Computed values

Al on Hf's site in a stack of amorphous HfO2 and amorphous SiO2 between TiN(001) electrodes with 1.7 more O per nm², 9.3 Å from the electrode's outer plane at interface 1 (with the amorphous HfO2) and 2.9 Å from the boundary between the oxides, in the amorphous HfO2, at a site bonded to 7 O, 8.6×10¹³ per cm² by HSE (remark: one site in one model) → defect-to-electrode electron transfer (Bader charge analysis) -0.50, shortest bond length of the Al atom, to O 1.790 angstrom, Bader charge of the Al atom 2.58 e
Cl_i in an Ru(0001)/a-Al2O3/Ru(0001) stack, 2.0 Å from the electrode's outer plane at interface 1, 10.5×10¹³ per cm² by r²SCAN (remark: one site in one model) → defect-to-electrode electron transfer (Bader charge analysis) -0.46, shortest bond length of the Cl atom, to Ru 2.460 angstrom, Bader charge of the Cl atom -0.52 e